Calculated properties

We ran r2SCAN on Cu [Fm-3m] (in shear on (001) along [110], other stresses relaxed) and found that its lowest phonon frequency on a small supercell's q-grid at shear strain γ = 10.5% (zone-center acoustic modes omitted, negative for an unstable mode) is 2.16 THz and its lowest phonon frequency on a small supercell's q-grid at shear strain γ = 14% (zone-center acoustic modes omitted, negative for an unstable mode) is 1.54 THz.
When iodine interstitial migration in W (tungsten) [Im-3m, no. 229] is calculated with r²SCAN+rVV10 + harmonic transition-state theory on rescaled r²SCAN geometries and vibrations (remark: not checked against measurements; the small cell strains the interstitial, raising its energy; the small cell strains the saddle, raising its energy; most of the impurity would be trapped at vacancies, so a measured diffusivity would be lower), the log10 of the diffusion coefficient in m²/s at 100 °C is -13.2, the log10 of the diffusion coefficient in m²/s at 400 °C is -10.6, the log10 of the diffusion coefficient in m²/s at 800 °C is -9.4, the apparent activation energy of the diffusion coefficient at 400 °C is 0.43 eV and the log₁₀[D₀/(m² s⁻¹)] at 400 °C is -7.4.
We ran r2SCAN on interstitial chlorine in AuAl2 (purple plague) [Fm-3m, no. 225] (alternative low-energy site, Cl coordinated by 2 Al and 2 Au, 1.67 Å from the nearest ideal Al position, with host Al displaced off-lattice) and found that its closest Cl-Al contact is 2.26 Å and its closest Cl-Au contact is 2.46 Å.
When an isolated neutral Mg–Se atom pair (collision treated classically, repulsive wall only, lowest state found, as a function of relative translational energy) is calculated with scalar-relativistic Hartree-Fock (remark: not checked against measurements), the MTCS at 100 eV is 3.19 Å², the MTCS at 300 eV is 1.82 Å², the MTCS at 1000 eV is 0.909 Å² and the MTCS at 3000 eV is 0.414 Å².
We ran r²SCAN with semicore states on a Ga atom (bonded to 5 O at 1.88 to 1.96 Å) in a-InGaZnO4 (low density, 5.24 g/cc) (pristine structure from quench run 2) (remark: such values missed their lab check; a learned potential made the glass) and found that its C_Q(⁷¹Ga) is 14.8 MHz.
When the reactant complex of the gas-phase protolysis Ni(acac)2 + CH3OH → Ni(CH3O)(acac) + Hacac (triplet; Hacac: acetylacetone (enol), acac: acetylacetonate) is calculated with ωB97M-V//ωB97X-D3(BJ) (ωB97X-V for some structures) (remark: not checked against measurements; a ground state's spin is unsure), the enthalpy relative to the separated reactants at 298 K is -62.8 kJ mol⁻¹.
When polar orthorhombic Hf0.5Zr0.5O2 (space group 29) with a cation-site Ce fraction of 12.5% (zero stress, single Hf14Zr14Ce4O64 SQS, homogeneous polarization switching via the tetragonal phase) is calculated with r²SCAN+rVV10 (remark: not checked against measurements), the activation barrier for ferroelectric switching is 40.6 meV per formula unit, the ΔE(reversed − initial), same dopant site occupancy is 3.4 meV per formula unit and the switched charge density along c divided by two (P_s) is 48.5 μC cm⁻².
We ran transition-state theory on ωB97M-V//r²SCAN+rVV10 on the reaction O-H* + MoO2Cl2 → O-MoO2Cl* + HCl on OH-terminated monoclinic HfO2(-111) (2.3 terminal and 2.3 bridging OH nm⁻²) (1.31 nm² surface unit cell, gas-phase pressure of 10 Pa) (remark: r2SCAN+rVV10 missed its lab check on sticking probabilities; a lower path may exist; with estimated vibrations) and found that its Arrhenius activation energy of the reaction from the adsorbed state at 250 °C is 0.75 eV, its log10 of the surface reaction rate constant relative to the adsorbed state, k in s⁻¹, T = 250 °C is 7.0, its log10 k_r (reverse reaction, k_r in s⁻¹) at 250 °C is 8.2 and its log10 of the reaction probability at 250 °C is 0.0.
We ran PBE0-D3(BJ)//ωB97X-D3(BJ) (ωB97X-V for some structures) on the gas-phase oxidative-addition pathway from Ru(C6H6) + H2 to RuH2(C6H6) (remark: the same calculation in ωB97M-V missed its lab check on activation energies; DFT didn't confirm the whole path) and found that its enthalpy of the activated complex at 298 K relative to the separated-reactant asymptote (triplet route, elementary step 2 of 2) is -59.1 kJ mol⁻¹.
When platinum interstitial migration in MoSi2 (molybdenum disilicide) [I4/mmm, no. 139] is calculated with RPBE on r²SCAN geometries (remark: not checked against measurements), the migration energy in the (001) plane is 3.11 eV and the upper bound on the barrier to 3D long-range migration, E_m is 3.69 eV.
We ran DD-PBE0 on HSE06 geometries on Mg on Si's site in 4H-SiC [P63mc] (4H polytype, charge -1, spin 1/2, on the quasi-cubic site of Si, about Cs symmetry, nucleus: Si with 4 C at 1.86 to 1.89 Å, 1.86 Å from the atom with the most spin) (remark: the isotropic part lacks core polarization) and found that its A_iso(²⁹Si) is 22.9 MHz and its anisotropic part b of the silicon-29 hyperfine interaction (where A∥ = a + 2b) is 0.30 MHz.
When a wurtzite-type Al0.67Sc0.33N(0001) capacitor with Ti-terminated TiN(111) electrodes at zero bias (8 cation planes thick, ordered alloy with zigzag chains of the rarer cation, rock-salt TiN strained to fit the film, single domain, with 1/3 N added for each outermost cation at its top interface, polarized toward the top interface) is calculated with r²SCAN+rVV10 (remark: not checked against measurements; the electrode is strained by up to 5.6%), the ΔΦ_Bn (top interface, vs. stoichiometric interface) is -0.14 eV.
We ran PBE0-D3(BJ)//ωB97X-D3(BJ) on gaseous MoI4 (name: molybdenum tetraiodide) (remark: the singlet is spin-contaminated, so the true gap is probably about twice this) and found that its S–T gap E_singlet − E_triplet (without ZPVE) is 0.34 eV.
When one K atom on free-standing monolayer 1H-MoS2 with a vacancy of one Mo and all its six S neighbours (where it lands, in a periodic sheet of 74 atoms) is calculated with r²SCAN+rVV10, the HOMO level, with the atom-side vacuum level as zero is -5.33 eV and the lowest unoccupied level relative to vacuum on the atom side is -4.97 eV.
We ran r2SCAN on a vanadium substitutional in silicon-I (remark: may be far off, from a poor partition) and found that its net atomic charge of V from Bader analysis, defect charge state -1 is 0.93 e.
We ran r2SCAN on a Zn atom (bonded to 4 O at 1.89 to 2.08 Å) in amorphous InGaZnO_x (In/Ga/Zn molar ratio 1/3/2) (pristine structure from quench run 2) (remark: such values missed their lab check; a learned potential made the glass) and found that its ⁶⁷Zn quadrupole coupling constant (C_Q) is 15.8 MHz and its EFG asymmetry parameter η is 0.83.